Calculated properties

Ag2AuS4Si in I-42m, no. 121, (001) facet, a half-occupied layer of Ag termination above 2 S by r²SCAN -> tensile surface stress averaged over directions 0.3 N/m
AlFeLa3S7 in P63, no. 173, (11-20) facet, La termination above La by r²SCAN -> tensile surface stress averaged over directions 0.3 N/m
Pd6Te in R-3m, (0001) surface, ending in half a plane of Te over Pd by r²SCAN -> tensile surface stress averaged over directions 2.0 N/m
BaCuN in C2/c, no. 15, (100) facet, a half-occupied layer of Cu termination above Ba by r²SCAN -> tensile surface stress averaged over directions 0.2 N/m
BaPb in Cmcm, no. 63, (110) facet, Ba termination above Pb by r²SCAN -> tensile surface stress averaged over directions 0.4 N/m
CeIr2 in Fd-3m, (111) surface, ending in half a plane of Ir over Ce by r²SCAN -> tensile surface stress averaged over directions 2.4 N/m
AgBa2Pt2 in Immm, no. 71, (001) facet, Ba termination above Pt2Ag by r²SCAN -> tensile surface stress averaged over directions 2.1 N/m
copper indium telluride in I-42d, no. 122, (001) facet, a half-occupied layer of Te termination above CuIn by r²SCAN+rVV10 -> tensile surface stress averaged over directions 0.7 N/m
Ca2InPd3 in R-3m, no. 166, (01-12) facet, a half-occupied layer of PdIn termination above Ca by r²SCAN -> tensile surface stress averaged over directions 1.5 N/m
CrV2S4 in C2/m, (110) surface, ending in S over V by r²SCAN -> tensile surface stress averaged over directions 0.9 N/m
BiO8WY2 in Cmmm, no. 65, (001) facet, a half-occupied layer of BiO2 termination above Y by r²SCAN -> tensile surface stress averaged over directions 1.8 N/m
B2Co2Er in I4/mmm, no. 139, (101) facet, B termination above Co by r²SCAN -> tensile surface stress averaged over directions 1.2 N/m